First-principles data

At the LAK on r2SCAN geometries level, a Zn atom (bonded to 4 O; 3.80 Å from the defect) at interstitial H (charge -1; as H on metal; nearest metals Zn at 1.8 Å, In at 1.9 Å, In at 2.8 Å, Ga at 2.8 Å and In at 3.1 Å) in underdense amorphous InGaZnO₄ of density 5.24 g/cm³ (remark: such values missed their lab check; a learned potential made the glass; usually not the lowest form at this charge) shows an electric quadrupole interaction constant C_Q(⁶⁷Zn) of 26.6 MHz.